With SevenNet-0 (machine-learned potential), we obtain for a neutral cesium vacancy (VCs) (16-fold site) in BeCs₄P₂ in R3̄m (28-atom supercell, referenced to the pure elements) an energy of formation of 0.72 eV.

With r2SCAN meta-GGA, we obtain for a neutral platinum vacancy (VPt) in AlPt₂Y₃Mg₃ in P31m (54-atom supercell, referenced to the pure elements) an energy of formation of 3.11 eV.

Calculations on a neutral Cd vacancy (site 2 of 3) in Cd5STe4 in I-4m2 (30-atom cell, from the pure elements) with DFT-LDA (remark: doubtful: it includes the strain energy of another functional's geometry) yield an energy of formation of 2.82 eV.

With DFT-LDA, we obtain for a neutral Sb vacancy (site 4 of 8) in In7AlSb8 in P1 (32-atom cell, from the pure elements) (remark: doubtful: it includes the strain energy of another functional's geometry) an energy of formation of 2.99 eV.

With MACE-MPA-0 (machine-learned potential), we obtain for a neutral platinum vacancy (VPt) in Ni₄Pt in I4/m (30-atom supercell, Ni-rich conditions) an energy of formation of 1.70 eV.

Calculations on a neutral tellurium vacancy (VTe) (next to 1 Bi and 2 Sb) in Bi₃SbS₂Te₄ in P1 (30-atom supercell, referenced to the pure elements) with HSE06+D3(BJ) (remark: doubtful: it includes the strain energy of another functional's geometry) yield an energy of formation of 1.82 eV.

Calculations on a neutral palladium-on-gallium antisite defect (PdGa) in GaZnPdSr in R3m (32-atom supercell, referenced to the pure elements) with MACE-MPA-0 (machine-learned potential) yield an energy of formation of -0.25 eV.

With r2SCAN meta-GGA, we obtain for a neutral arsenic-on-antimony antisite defect (AsSb) (site 2 of 2) in Ga₇P₄AsSb₂ in Cm (28-atom supercell, referenced to the pure elements) an energy of formation of -0.63 eV.

Calculations on a neutral arsenic vacancy (VAs) (site 1 of 2) in ScYAs₂O₈ in I4̄m2 (36-atom supercell, referenced to the pure elements) with DFT (PBEsol) yield an energy of formation of 12.79 eV.

With SevenNet-l3i5 (machine-learned potential), we obtain for a neutral magnesium-on-selenium antisite defect (MgSe) (next to 1 Mg and 3 Sc) in Sc₄YMgSe₈ in R3m (28-atom supercell, referenced to the pure elements) an energy of formation of 4.50 eV.

With PET-OMat-S (machine-learned potential), we obtain for a neutral calcium vacancy (VCa) in AgAuYCa in F4̄3m (32-atom supercell, referenced to the pure elements) an energy of formation of 1.94 eV.

Calculations on a neutral hydrogen vacancy (VH) (5-fold site) in PdKCsH₂ in I4mm (25-atom supercell, referenced to the pure elements) with MS-PBEl yield an energy of formation of 1.39 eV.

With MACE-MPA-0 (machine-learned potential), we obtain for a neutral silicon vacancy (VSi) (next to 2 C) in Si₄C₃Ge in Amm2 (32-atom supercell, referenced to the pure elements) an energy of formation of 0.54 eV.

With r2SCAN meta-GGA, we obtain for a neutral gallium-on-silver antisite defect (GaAg) in Bi₃GaAg₃S₈ in R3̄m (30-atom supercell, referenced to the pure elements) an energy of formation of -1.14 eV.

With SG4, we obtain for a neutral niobium vacancy (VNb) (site 1 of 2) in Sn₂MoNb₅ in P4̄m2 (32-atom supercell, referenced to the pure elements) (remark: doubtful: it includes the strain energy of another functional's geometry) an energy of formation of 3.05 eV.

Calculations on a neutral zinc-on-cadmium antisite defect (ZnCd) (next to 4 Se) in Zn₂Cd₃SSe₄ in Cm (30-atom supercell, referenced to the pure elements) with r2SCAN meta-GGA yield an energy of formation of -0.24 eV.

With r2SCAN meta-GGA, we obtain for a neutral O vacancy (site 1 of 3) in Na3InP2O8 in C2/m (42-atom cell, from the pure elements) an energy of formation of 4.78 eV.

Calculations on a neutral selenium-on-sulfur antisite defect (SeS) (next to 1 Cd and 3 Mg) in Cd₄MgS₃Se₂ in P1 (30-atom supercell, referenced to the pure elements) with r2SCAN meta-GGA yield an energy of formation of 0.24 eV.

Calculations on a neutral barium vacancy (VBa) (site 1 of 2) in TlBa₂KI₆ in R3 (30-atom supercell, referenced to the pure elements) with r2SCAN+D3(BJ) (remark: doubtful: it includes the strain energy of another functional's geometry) yield an energy of formation of 7.60 eV.

Calculations on a neutral tantalum-on-iridium antisite defect (TaIr) in IrTaHf₂ in P4/mmm (32-atom supercell, referenced to the pure elements) with HSE06 hybrid DFT (remark: doubtful: it includes the strain energy of another functional's geometry) yield an energy of formation of 3.12 eV.

Calculations on a neutral S vacancy (next to 2 Ag and 3 Cr) in Ag2Cr3TaS8 in P2/m (28-atom cell, from the pure elements) with BLYP (remark: not the ground state; doubtful: it includes the strain energy of another functional's geometry) yield an energy of formation of 1.25 eV.

Calculations on a neutral selenium interstitial (Seᵢ) in Ga₈Te₃SeS₄ in P1 (32-atom supercell, referenced to the pure elements) with r2SCAN+D3(BJ) (remark: doubtful: it includes the strain energy of another functional's geometry) yield an energy of formation of 1.43 eV.

With SevenNet-0+D3(BJ) (machine-learned potential), we obtain for a neutral O vacancy (site 1 of 4) in Mg7ZnO8 in P4/mmm (32-atom cell, from the pure elements) an energy of formation of 6.71 eV.

With PET-MAD-S 1.6 (machine-learned potential), we obtain for a neutral niobium-on-zirconium antisite defect (NbZr) in NbTiZrN₃ in C2/c (36-atom supercell, referenced to the pure elements) an energy of formation of 1.35 eV.